{"compound": "Si–Si bond scission in Si(OH)₃-Si(SiH₃)(GeH₃)₂ (SiGe cluster model) by aqueous F⁻", "system": "associative attack at 1 molar etchant, with 3 more water molecules included explicitly", "method": "ωB97M-V/SMD//B3LYP-D4", "remark": "this method missed its lab check", "Gibbs energy barrier at 25 °C (largest rise from the reactants or any minimum reached first) [kJ/mol]": 36.4, "log10 of the Eyring rate per bond in s⁻¹ (25 °C, 1 mol/L of etchant)": 6.4, "log10 of the second-order Eyring rate constant per bond in L mol⁻¹ s⁻¹ (25 °C, dilute limit)": 6.4}
{"compound": "H₂O₂ cleavage of the Si–N bond in Si(OH)₃–N(SiH₃)₂ (Si3N4 cluster model) in aqueous solution, without O–O bond scission", "system": "associative attack at 1 molar etchant, with 3 more water molecules included explicitly", "method": "ωB97M-V/SMD//B3LYP-D4", "remark": "this method missed its lab check; ωB97M-V's Si-N barriers are far below those from measured etch rates", "Gibbs energy barrier at 25 °C (largest rise from the reactants or any minimum reached first) [kJ/mol]": 102.1, "log10 of the Eyring rate per bond in s⁻¹ (25 °C, 1 mol/L of etchant)": -5.1, "log10 of the second-order Eyring rate constant per bond in L mol⁻¹ s⁻¹ (25 °C, dilute limit)": -5.1}
{"compound": "the aqueous cleavage of the Si-Si bond of Si(SiH3)2F-SiH3 (a cluster model of silicon) by OH⁻ with N(CH3)4⁺", "system": "3 further explicit waters, etchant at 1 mol/L, its parts already together, associative path", "method": "LC-ωPBE-D3(BJ)/SMD//B3LYP-D4", "remark": "this method missed its lab check", "Gibbs energy barrier at 25 °C (largest rise from the reactants or any minimum reached first) [kJ/mol]": 40.8, "log10 of the Eyring rate per bond in s⁻¹ (25 °C, 1 mol/L of preassociated etchant)": 5.6}
{"compound": "aqueous reaction SiF₃-N(SiH₃)₂ + F⁻ (Si–N cleavage, SiN_x cluster model)", "system": "associative attack at 1 molar etchant, with 2 more water molecules included explicitly", "method": "ωB97M-V/SMD//B3LYP-D4", "remark": "this method missed its lab check; ωB97M-V's Si-N barriers are far below those from measured etch rates", "Gibbs energy barrier at 25 °C (largest rise from the reactants or any minimum reached first) [kJ/mol]": 59.1, "log10 of the Eyring rate per bond in s⁻¹ (25 °C, 1 mol/L of etchant)": 2.4}
{"compound": "oxidation of the Si–H bond in the SiGe cluster model SiH(GeH₃)₂–H by H₂SO₅ in aqueous solution", "system": "3 additional explicit water molecules, 1 M preassociated etchant, single-step oxidation", "method": "ωB97M-V/SMD//B3LYP-D4", "remark": "this method missed its lab check; B3LYP-D4 and ωB97M-V disagree, so the saddle may be misplaced; probably too high, as this functional overestimates saddles with a long O-O bond", "Gibbs energy barrier at 25 °C (largest rise from the reactants or any minimum reached first) [kJ/mol]": 139.3, "log10 of the Eyring rate per bond in s⁻¹ (25 °C, 1 mol/L of preassociated etchant)": -11.6}
{"compound": "aqueous hydrolysis, with H₃PO₄ assisting, of the Si-O bond joining Si(CH₂CH₂CF₃)(CH₃)₂ and OSiH₃ in a silylated-oxide or low-k-film cluster model", "system": "reactants plus 3 explicit H2O, etchant conc. 1 M, direct non-adduct route", "method": "LC-ωPBE-D3(BJ)/SMD//B3LYP-D4", "remark": "this method missed its lab check", "Gibbs energy barrier at 25 °C (largest rise from the reactants or any minimum reached first) [kJ/mol]": 104.2, "log10 of the Eyring rate per bond in s⁻¹ (25 °C, 1 mol/L of etchant)": -5.5}
{"compound": "aqueous F⁻ attack on cluster-modeled low-k organosilicate (Si(CH₃)₂(OH)-OSi(OH)₃) with Si-O bond rupture", "system": "associative attack at 1 molar etchant, with 3 more water molecules included explicitly", "method": "ωB97M-V/C-PCM//B3LYP-D4", "remark": "this method missed its lab check", "Gibbs energy barrier at 25 °C (largest rise from the reactants or any minimum reached first) [kJ/mol]": 71.6, "log10 of the Eyring rate per bond in s⁻¹ (25 °C, 1 mol/L of etchant)": 0.2}
{"compound": "aqueous-phase HF attack that cleaves the Ge–O bond of the Ge-silicate model cluster GeF₃-OSi(OH)₃", "system": "microsolvated by 3 extra waters, 1 mol/L etchant, associative route, not the most favorable path found", "method": "r²SCAN-D4/SMD//B3LYP-D4", "remark": "this method missed its lab check; rough, as a constrained structure stands in for a saddle", "Gibbs energy barrier at 25 °C (largest rise from the reactants or any minimum reached first) [kJ/mol]": 52.2}
{"compound": "aqueous-phase scission of the hafnium–oxygen bond in Hf(OH)₃-OHf(OH)₃ (a molecular model for HfO₂) by the OH⁻ ion", "system": "hydrolytic pathway, 1 M etchant, 4 added explicit waters", "method": "r²SCAN-D4/SMD//B3LYP-D4", "remark": "this method missed its lab check; the metal has fewer neighbors than in many solids, so may react far more easily than its film; the metal may hold too few waters; ωB97M-V's barriers on metals are below measured ones; forms with a further bridge, which can be much lower, were left out", "Gibbs energy barrier at 25 °C (largest rise from the reactants or any minimum reached first) [kJ/mol]": 54.3, "log10 of the Eyring rate per bond in s⁻¹ (25 °C, 1 mol/L of etchant)": 3.3}
{"compound": "Al–N bond cleavage in AlF₂(H₂O)-NHAl(OH)₂(H₂O) (a cluster model of AlN) by HCl in aqueous solution", "system": "with 3 extra waters treated explicitly, 1 mol L⁻¹ preassembled etchant, metal first coordinates the incoming group", "method": "PBE0-D3(BJ)/SMD//B3LYP-D4", "remark": "this method missed its lab check; the metal has fewer neighbors than in many solids, so may react far more easily than its film; the metal may hold too few waters; ωB97M-V's barriers on metals are below measured ones; forms with a further bridge, which can be much lower, were left out", "Gibbs energy barrier at 25 °C (largest rise from the reactants or any minimum reached first) [kJ/mol]": 63.5, "log10 of the Eyring rate per bond in s⁻¹ (25 °C, 1 mol/L of preassociated etchant)": 1.7}
{"compound": "oxidation of the Si–Ge bond in SiH₂(OH)-GeH₃ (a cluster model of SiGe) by aqueous H₂O₂ in the presence of F⁻", "system": "3 more H2O in the explicit shell, preassociated etchant at 1 mol/L, alternative to the lowest route, oxidation via several elementary steps", "method": "ωB97M-V/C-PCM//B3LYP-D4", "remark": "this method missed its lab check; ωB97M-V's barriers for Ge and SiGe are far above those from measured etch rates", "Gibbs energy barrier at 25 °C (largest rise from the reactants or any minimum reached first) [kJ/mol]": 61.2}
{"compound": "aqueous cleavage of the Ga-O bond of Ga(OH)2(H2O)-OSn(OH)3 (a cluster model of an oxide of In, Ga, Zn or Sn, such as IGZO or ITO) by oxalic acid", "system": "3 additional explicit H₂O, etchant at 1 mol L⁻¹, path starting with binding of the new group at the metal center", "method": "LC-ωPBE-D3(BJ)/SMD//B3LYP-D4", "remark": "this method missed its lab check; the metal has fewer neighbors than in many solids, so may react far more easily than its film; the metal may hold too few waters; ωB97M-V's barriers on metals are below measured ones; forms with a further bridge, which can be much lower, were left out", "Gibbs energy barrier at 25 °C (largest rise from the reactants or any minimum reached first) [kJ/mol]": 50.4, "log10 of the Eyring rate per bond in s⁻¹ (25 °C, 1 mol/L of etchant)": 4.0}
{"compound": "breaking of the Si–O bond of Si(CH₃)₂–O by H₃PO₄ in aqueous solution, in the Si(CH₃)₂O(SiH₂O)₂ ring representing a low-k organosilicate", "system": "microsolvated by 3 extra waters, 1 mol/L etchant, associative route, not the most favorable path found", "method": "ωB97M-V/C-PCM//B3LYP-D4", "remark": "this method missed its lab check", "Gibbs energy barrier at 25 °C (largest rise from the reactants or any minimum reached first) [kJ/mol]": 115.1}
{"compound": "the aqueous cleavage of the Zr-O bond of Zr(OSiH3)2(OH)-OSiH3 (a cluster model of a silicate of Zr) by HF2⁻", "system": "3 further explicit waters, etchant at 1 mol/L, a path on which the metal first binds the new group", "method": "ωB97M-V/C-PCM//B3LYP-D4", "remark": "this method missed its lab check; another path, with a much lower barrier, may be taken instead; the metal has fewer neighbors than in many solids, so may react far more easily than its film; the metal may hold too few waters; ωB97M-V's barriers on metals are below measured ones; forms with a further bridge, which can be much lower, were left out", "Gibbs energy barrier at 25 °C (largest rise from the reactants or any minimum reached first) [kJ/mol]": 70.1, "log10 of the Eyring rate per bond in s⁻¹ (25 °C, 1 mol/L of etchant)": 0.5}
{"compound": "acid hydrolysis of the Si–N bond in the silicon nitride cluster model Si(NH₂)₃-NH₂ by H₃O⁺ in aqueous solution", "system": "1 extra explicit H2O, 1 M etchant, associative mechanism", "method": "ωB97M-V/SMD//B3LYP-D4", "remark": "this method missed its lab check; with so few waters the barrier may be far off; ωB97M-V's Si-N barriers are far below those from measured etch rates", "Gibbs energy barrier at 25 °C (largest rise from the reactants or any minimum reached first) [kJ/mol]": 32.7, "log10 of the Eyring rate per bond in s⁻¹ (25 °C, 1 mol/L of etchant)": 7.1}
{"compound": "H₂O₂-mediated Nb–O bond scission in the Nb₂O₅ model cluster NbO(OH)₂-ONbO(OH)₂ in water without cleavage of the etchant's O–O bond", "system": "3 additional explicit water molecules, 1 M etchant, alternative to the lowest pathway found, incoming group binds to the metal first", "method": "LC-ωPBE-D3(BJ)/SMD//B3LYP-D4", "remark": "this method missed its lab check; the metal has fewer neighbors than in many solids, so may react far more easily than its film; the metal may hold too few waters; ωB97M-V's barriers on metals are below measured ones; forms with a further bridge, which can be much lower, were left out", "Gibbs energy barrier at 25 °C (largest rise from the reactants or any minimum reached first) [kJ/mol]": 48.9}
{"compound": "the aqueous cleavage of the Si-C bond of SiF3-CH2Si(OH)3 (a cluster model of SiC or SiCO) by HF2⁻", "system": "3 further explicit waters, etchant at 1 mol/L, associative path", "method": "LC-ωPBE-D3(BJ)/SMD//B3LYP-D4", "remark": "this method missed its lab check", "Gibbs energy barrier at 25 °C (largest rise from the reactants or any minimum reached first) [kJ/mol]": 111.0, "log10 of the Eyring rate per bond in s⁻¹ (25 °C, 1 mol/L of etchant)": -6.7}
{"compound": "aqueous cleavage of the Si-O bond of Si(OH)3-OSO2OH (a cluster model of SiO2 in sulfuric acid) by HO2⁻ (keeping its O-O bond)", "system": "microsolvated by 3 extra waters, 1 mol/L etchant, associative route, not the most favorable path found", "method": "PBE0-D3(BJ)/SMD//B3LYP-D4", "remark": "this method missed its lab check", "Gibbs energy barrier at 25 °C (largest rise from the reactants or any minimum reached first) [kJ/mol]": 49.9}
{"compound": "aqueous etch step in which water breaks the Si-H bond of SiH₂(SiH₃)-H (cluster model for silicon) with the aid of NH₃", "system": "associative attack at 1 molar etchant, with 3 more water molecules included explicitly", "method": "PBE0-D3(BJ)/SMD//B3LYP-D4", "remark": "this method missed its lab check", "Gibbs energy barrier at 25 °C (largest rise from the reactants or any minimum reached first) [kJ/mol]": 80.2, "log10 of the Eyring rate per bond in s⁻¹ (25 °C, 1 mol/L of etchant)": -1.3}
{"compound": "HF-mediated aqueous cleavage, with H₃O⁺, of the Si-Si bond of SiHF-Si on a cage edge, in a ten-atom silicon cluster model capped with H mimicking a (100) face", "system": "3 more waters included explicitly, 1 mol dm⁻³ etchant with its components already associated, proceeds associatively, not by the lowest path found", "method": "r²SCAN-D4/SMD//B3LYP-D4", "remark": "this method missed its lab check; the vibrations don't confirm a saddle", "Gibbs energy barrier at 25 °C (largest rise from the reactants or any minimum reached first) [kJ/mol]": 113.9}
{"compound": "aqueous-phase scission of the silicon–oxygen bond in Si(OSiH₃)(OH)₂-OH (a molecular model for SiO₂) by the H₂PO₄⁻ ion", "system": "microsolvated by 3 extra waters, 1 mol/L etchant, associative route, not the most favorable path found", "method": "LC-ωPBE-D3(BJ)/SMD//B3LYP-D4", "remark": "this method missed its lab check", "Gibbs energy barrier at 25 °C (largest rise from the reactants or any minimum reached first) [kJ/mol]": 42.5}
{"compound": "hydrolysis of the Si-Si bond in SiH₂(SiH₃)-SiH₃ (a cluster model of silicon) in aqueous solution", "system": "in pure water, 2 extra waters treated explicitly, direct reaction without adduct formation, not the most favorable pathway found", "method": "PBE0-D3(BJ)/SMD//B3LYP-D4", "remark": "this method missed its lab check; rough, as a constrained structure stands in for a saddle", "Gibbs energy barrier at 25 °C (largest rise from the reactants or any minimum reached first) [kJ/mol]": 162.0}
{"compound": "aqueous In-O scission with the HF/H₃O⁺ pair as the etchant (In(OH)F(H₂O)-OIn(OH)₂(H₂O) cluster for In₂O₃)", "system": "with 3 extra waters treated explicitly, 1 mol L⁻¹ preassembled etchant, metal first coordinates the incoming group", "method": "r²SCAN-D4/SMD//B3LYP-D4", "remark": "this method missed its lab check; a structure keeps a stray imaginary mode; the metal has fewer neighbors than in many solids, so may react far more easily than its film; the metal may hold too few waters; ωB97M-V's barriers on metals are below measured ones; forms with a further bridge, which can be much lower, were left out", "Gibbs energy barrier at 25 °C (largest rise from the reactants or any minimum reached first) [kJ/mol]": 49.8, "log10 of the Eyring rate per bond in s⁻¹ (25 °C, 1 mol/L of preassociated etchant)": 4.1}
{"compound": "reaction of Si(OH)₃-OH with water, assisted by HF, that cleaves its Si-O bond in aqueous solution", "system": "associative attack at 1 molar etchant, with 3 more water molecules included explicitly", "method": "PBE0-D3(BJ)/SMD//B3LYP-D4", "remark": "this method missed its lab check", "Gibbs energy barrier at 25 °C (largest rise from the reactants or any minimum reached first) [kJ/mol]": 78.5, "log10 of the Eyring rate per bond in s⁻¹ (25 °C, 1 mol/L of etchant)": -1.0}
{"compound": "the aqueous cleavage of the Ge-Ge bond of Ge(GeH3)(OH)2-GeH3 (a cluster model of germanium) by OH⁻", "system": "no further explicit waters, etchant at 1 mol/L, associative path", "method": "LC-ωPBE-D3(BJ)/SMD//B3LYP-D4", "remark": "this method missed its lab check; with so few waters the barrier may be far off; ωB97M-V's barriers for Ge and SiGe are far above those from measured etch rates", "Gibbs energy barrier at 25 °C (largest rise from the reactants or any minimum reached first) [kJ/mol]": 55.0, "log10 of the Eyring rate per bond in s⁻¹ (25 °C, 1 mol/L of etchant)": 3.2}
{"compound": "aqueous-phase B–O bond breaking in the B(OH)F-OSi(OH)₃ borosilicate-glass cluster model by anionic HF₂⁻ with NH₄⁺", "system": "3 more waters included explicitly, 1 mol dm⁻³ etchant with its components already associated, proceeds associatively, not by the lowest path found", "method": "LC-ωPBE-D3(BJ)/SMD//B3LYP-D4", "remark": "this method missed its lab check", "Gibbs energy barrier at 25 °C (largest rise from the reactants or any minimum reached first) [kJ/mol]": 60.9}
{"compound": "the aqueous cleavage of the Ge-Si bond of Ge(SiH3)(OH)2-SiH3 (a cluster model of SiGe) by HF", "system": "2 further explicit waters, etchant at 1 mol/L, direct path with no adduct", "method": "ωB97M-V/SMD//B3LYP-D4", "remark": "this method missed its lab check; ωB97M-V's barriers for Ge and SiGe are far above those from measured etch rates", "Gibbs energy barrier at 25 °C (largest rise from the reactants or any minimum reached first) [kJ/mol]": 157.8, "log10 of the Eyring rate per bond in s⁻¹ (25 °C, 1 mol/L of etchant)": -14.9, "log10 of the second-order Eyring rate constant per bond in L mol⁻¹ s⁻¹ (25 °C, dilute limit)": -14.9}
{"compound": "the aqueous cleavage of the Si-Si bond of Si(OH)-Si at a corner of a ten-atom cage cut from silicon and capped with H, as on a (111) face (a cluster model of silicon) by water (helped by H3PO4)", "system": "3 further explicit waters, etchant at 1 mol/L, associative path", "method": "r²SCAN-D4/SMD//B3LYP-D4", "remark": "this method missed its lab check", "Gibbs energy barrier at 25 °C (largest rise from the reactants or any minimum reached first) [kJ/mol]": 94.2, "log10 of the Eyring rate per bond in s⁻¹ (25 °C, 1 mol/L of etchant)": -3.7}
{"compound": "the aqueous cleavage of the In-As bond of In(OH)2(H2O)-AsH2 (a cluster model of InAs) by HF", "system": "4 further explicit waters, etchant at 1 mol/L, a path on which the metal first binds the new group", "method": "r²SCAN-D4/SMD//B3LYP-D4", "remark": "this method missed its lab check; the metal has fewer neighbors than in many solids, so may react far more easily than its film; the metal may hold too few waters; ωB97M-V's barriers on metals are below measured ones", "Gibbs energy barrier at 25 °C (largest rise from the reactants or any minimum reached first, even off the path) [kJ/mol]": 88.1, "log10 of the Eyring rate per bond in s⁻¹ (25 °C, 1 mol/L of etchant)": -2.6}
{"compound": "oxidative attack of H₂O₂ on the Zn–S bond of the Zn(OH)(H₂O)₂–SH cluster model of ZnS in water", "system": "with 3 extra water molecules treated explicitly, 1 mol L⁻¹ etchant, oxidation via a multistep mechanism", "method": "r²SCAN-D4/SMD//B3LYP-D4", "remark": "this method missed its lab check; the metal has fewer neighbors than in many solids, so may react far more easily than its film; the metal may hold too few waters; ωB97M-V's barriers on metals are below measured ones", "Gibbs energy barrier at 25 °C (largest rise from the reactants or any minimum reached first) [kJ/mol]": 71.3, "log10 of the Eyring rate per bond in s⁻¹ (25 °C, 1 mol/L of etchant)": 0.3}
{"compound": "cleavage of the Zr-N bond by aqueous F⁻ in the ZrF₃-NH₂ cluster model of an oxidized Zr nitride surface", "system": "3 additional explicit H₂O, etchant at 1 mol L⁻¹, path starting with binding of the new group at the metal center", "method": "PBE0-D3(BJ)/SMD//B3LYP-D4", "remark": "this method missed its lab check; the metal has fewer neighbors than in many solids, so may react far more easily than its film; the metal may hold too few waters; ωB97M-V's barriers on metals are below measured ones", "Gibbs energy barrier at 25 °C (largest rise from the reactants or any minimum reached first) [kJ/mol]": 51.3, "log10 of the Eyring rate per bond in s⁻¹ (25 °C, 1 mol/L of etchant)": 3.8}
{"compound": "H₂O₂-mediated Sn–O bond scission in the SnO₂ model cluster Sn(OH)₂F-OSn(OH)₃ in water without cleavage of the etchant's O–O bond", "system": "3 additional explicit water molecules, 1 M etchant, alternative to the lowest pathway found, incoming group binds to the metal first", "method": "ωB97M-V/SMD//B3LYP-D4", "remark": "this method missed its lab check; the metal has fewer neighbors than in many solids, so may react far more easily than its film; the metal may hold too few waters; ωB97M-V's barriers on metals are below measured ones; forms with a further bridge, which can be much lower, were left out", "Gibbs energy barrier at 25 °C (largest rise from the reactants or any minimum reached first) [kJ/mol]": 63.7}